Calculated properties

the Wannier-Mott model (on r2SCAN's masses and permittivity) predicts that orthorhombic In3AsSe3 [Pmm2, orthorhombic] has an effective Bohr radius of the Mott-Wannier exciton of 43.5 angstrom and an excitonic binding energy EB from the Mott–Wannier model of 0.021 eV.
PBEsol predicts that trigonal Pd-Cu-Zn compound Pd3Cu2Zn [P-3m1, trigonal] has a density ρ of 10.75 g/cm3 and a DOS at EF of 0.21 per eV per atom.